DFT results

We ran r2SCAN meta-GGA on MoIr5Ga4 (P4/mmm) and found that its states at Fermi level with spin-orbit coupling is 0.33 per eV per atom.
We ran r2SCAN meta-GGA on Sr2PaH8 (Immm) and found that its states at Fermi level with spin-orbit coupling is 0.13 per eV per atom.
We ran r2SCAN meta-GGA on NbCoPt6 (C2/m) and found that its states at Fermi level with spin-orbit coupling is 0.68 per eV per atom and its cohesive energy with spin-orbit coupling is 5.62 eV/atom.
When UMn4Al8 (I4/mmm) is calculated with r2SCAN meta-GGA, the states at Fermi level with spin-orbit coupling is 0.47 per eV per atom.
When LaRhPtIn (P-6m2) is calculated with r2SCAN meta-GGA, the states at Fermi level with spin-orbit coupling is 0.51 per eV per atom.
When AgMn3I8 (C2/m) is calculated with r2SCAN+U+rVV10, the states at Fermi level with spin-orbit coupling is 0.53 per eV per atom.
We ran r2SCAN meta-GGA on WPt2Si3 (Pmc21) and found that its states at Fermi level with spin-orbit coupling is 0.17 per eV per atom and its cohesive energy with spin-orbit coupling is 5.83 eV/atom.
We ran r2SCAN+rVV10 on BaScSb (P4/nmm) and found that its states at Fermi level with spin-orbit coupling is 0.58 per eV per atom.
When La4RhAgAu2 (R-3m) is calculated with r2SCAN meta-GGA, the states at Fermi level with spin-orbit coupling is 0.83 per eV per atom.
When ScTaPt4 (C2/m) is calculated with r2SCAN meta-GGA, the states at Fermi level with spin-orbit coupling is 0.52 per eV per atom and the cohesive energy with spin-orbit coupling is 6.24 eV/atom.
When IrCu2Zn6 (P-3m1) is calculated with r2SCAN meta-GGA, the states at Fermi level with spin-orbit coupling is 0.31 per eV per atom and the cohesive energy with spin-orbit coupling is 2.66 eV/atom.
When WRh3Ga2 (P4/mmm) is calculated with r2SCAN meta-GGA, the states at Fermi level with spin-orbit coupling is 0.45 per eV per atom.
We ran r2SCAN meta-GGA on Sc2Ag3Sn3 (Pmmm) and found that its states at Fermi level with spin-orbit coupling is 0.34 per eV per atom.
When Pt2InGe2 (C2/m) is calculated with r2SCAN meta-GGA, the states at Fermi level with spin-orbit coupling is 0.23 per eV per atom.
We ran r2SCAN meta-GGA on Hf2Co4P3 (P-62m) and found that its states at Fermi level with spin-orbit coupling is 0.37 per eV per atom and its cohesive energy with spin-orbit coupling is 5.47 eV/atom.
When La3Y2NpN6 (C2/m) is calculated with r2SCAN meta-GGA, the states at Fermi level with spin-orbit coupling is 0.19 per eV per atom.
When Sr2In3Bi2 (C2/m) is calculated with r2SCAN+rVV10, the states at Fermi level with spin-orbit coupling is 0.44 per eV per atom.
We ran r2SCAN meta-GGA on CrAu8In2 (Immm) and found that its states at Fermi level with spin-orbit coupling is 0.33 per eV per atom.
When HfPtAuZn (F-43m) is calculated with r2SCAN meta-GGA, the states at Fermi level with spin-orbit coupling is 0.45 per eV per atom.
We ran r2SCAN meta-GGA on CaBi2F11 (Ibam) and found that its states at Fermi level with spin-orbit coupling is 0.22 per eV per atom.
We ran r2SCAN meta-GGA on Ti3WCu2 (P4/mmm) and found that its states at Fermi level with spin-orbit coupling is 0.74 per eV per atom and its cohesive energy with spin-orbit coupling is 4.93 eV/atom.
We ran r2SCAN meta-GGA on RhIrCuGa (F-43m) and found that its states at Fermi level with spin-orbit coupling is 0.79 per eV per atom.
We ran r2SCAN meta-GGA on Ni3SnSe2S2 (C2) and found that its states at Fermi level with spin-orbit coupling is 0.35 per eV per atom.
When Sr2Au7Zn12 (P-6) is calculated with r2SCAN meta-GGA, the states at Fermi level with spin-orbit coupling is 0.31 per eV per atom.